Calculated properties

r²SCAN+rVV10 predicts that Na₃NbSe₄ (space group P-43m, #215) has an E_f of -1.05 eV/atom.
r²SCAN+rVV10 predicts that MgBr₂·4H₂O (space group P2₁/c, #14) has an E_f of -1.26 eV/atom.
r2SCAN predicts that Ti₈CrSb₂ (space group Immm, #71) has an E_f of -0.24 eV/atom.
r2SCAN gives Y₂Mn₁₂As₇ (space group P-6, #174) an E_f of -0.57 eV/atom.
r2SCAN gives FeNiCu₂ (space group R3m, #160) an E_f of 0.04 eV/atom.
r2SCAN predicts that Sc₂RuPd (space group P4/mmm, #123) has an E_f of -0.85 eV/atom.
r2SCAN gives V₅W₄Ru (space group P4/mmm, #123) an E_f of -0.16 eV/atom.
r2SCAN gives K₂LaPuO₄ (space group P2/m, #10) an E_f of -2.79 eV/atom.